amorphous indium gallium zinc oxide with an atomic ratio of In:Ga:Zn = 2:1:3, O atom (bonded to 1 Ga and 3 Zn; 3.46 Å from the defect) at interstitial H (charge -1; as H on metal; nearest metals Zn at 1.6 Å, Zn at 1.9 Å, Zn at 2.8 Å, Zn at 3.0 Å and In at 3.1 Å) / HSE06 on r²SCAN geometries (remark: such values missed their lab check; a learned potential made the glass; the structure isn't a minimum in HSE06; usually not the lowest form at this charge) / ¹⁷O quadrupole coupling C_Q (eQV_zz/h) -2.64 MHz
a-Ga<sub>2</sub>O<sub>3</sub>, O atom (bonded to 3 Ga; 3.67 Å from the defect) at an O vacancy holding one H (charge +1; as H on metal; the missing O was bonded to 3 Ga; nearest metals Ga at 1.9 Å, Ga at 2.2 Å, Ga at 2.3 Å, Ga at 3.3 Å and Ga at 3.7 Å) / HSE06 on r²SCAN geometries (remark: such values missed their lab check; a learned potential made the glass) / ¹⁷O quadrupole coupling C_Q (eQV_zz/h) 5.77 MHz
amorphous indium zinc oxide with an atomic In:Zn ratio of 1:3, O atom (bonded to 1 In and 3 Zn; 2.75 Å from the defect) at an O vacancy holding one H (charge +1; as H on metal; the missing O was bonded to 1 In and 3 Zn; nearest metals In at 1.9 Å, Zn at 2.0 Å, Zn at 2.0 Å, Zn at 2.3 Å and Zn at 3.4 Å) / HSE06 on r²SCAN geometries (remark: such values missed their lab check; a learned potential made the glass; includes a lasting rearrangement of the glass) / ¹⁷O quadrupole coupling C_Q (eQV_zz/h) 4.32 MHz
a-InGaZnO<sub>4</sub>, O atom (bonded to 2 Ga and 1 Zn; 3.63 Å from the defect) at interstitial H (charge -1; as a hydroxyl; nearest metals Zn at 2.4 Å, Zn at 2.5 Å, Zn at 2.6 Å, In at 2.6 Å and Ga at 2.8 Å) / DFT (r2SCAN) (remark: such values missed their lab check; a learned potential made the glass; it may ionize in a larger cell; metals trap two of the electrons, and in HSE06 such forms are almost never as stable as charge +1) / ¹⁷O quadrupole coupling C_Q (eQV_zz/h) 4.33 MHz / EFG asymmetry parameter η 0.32